Simulation summary

Formula  Symmetry  System  Functional  Remark  Ionization energy [eV]  measured
MgCdZnO$_3$(11-20) surface  No. 156  t$_{film}$ = 6.3 Å  DFT-LDA  -  5.55  -
Sb$_2$Se$_2$Te  -  2D sheet  PBE0@PBE  -  6.10  -
Ni3Cl5Br  Cm  sheet, 2 layers  vdW-DF2  doubtful  6.66  -
Ba$_2$ScTaS$_6$(11-20) surface  No. 148  t$_{film}$ = 14.1 Å  DFT (PBE)  -  5.91  -
wurtzite AlAs(10-10) surface  -  t$_{film}$ = 14.0 Å  PBE+D3(BJ)  -  5.22  AlAs (F-43m): ionisation energy 6 eV
3R-MoSe$_2$  No. 160  2D sheet, 3-layer slab  r²SCAN+rVV10  doubtful  5.22  -
Cd$_2$SSe(11-20) surface  No. 156  t$_{film}$ = 8.6 Å  PBEsol+D3(BJ)  -  6.01  -
CsKSnCl$_6$(110) surface  No. 216  t$_{film}$ = 3.7 Å  DFT (PBE)  -  7.07  -
In$_3$AlGaP$_5$(010) surface  No. 8  t$_{film}$ = 8.1 Å  r²SCAN+rVV10  -  5.61  -
Cd$_2$ZnS$_2$Se(100) surface  No. 44  t$_{film}$ = 6.1 Å  WC  -  5.89  -
β-Ge3N4  P63/m  (0001) surface, 4.6 Å film  DFT-LDA  -  6.22  -
InGaAsBi  R3m  (11-20) surface, 8.8 Å film  DFT (PBEsol)  -  4.44  -
trigonal Te  P3121  (0001) surface, 11.9 Å film  DFT (PBE)  -  5.35  Te (P3121): ionisation energy 4.9 eV (photoemission threshold)
CuBiTeSe(010) surface  No. 26  t$_{film}$ = 4.4 Å  PBE+D3  -  4.60  -
C(110) surface  No. 227  H-passivated thin film, t = 6.3 Å  HSE06@PBE  -  3.89  -
Al$_2$NP(11-20) surface  No. 156  t$_{film}$ = 3.5 Å  PW91  -  5.66  -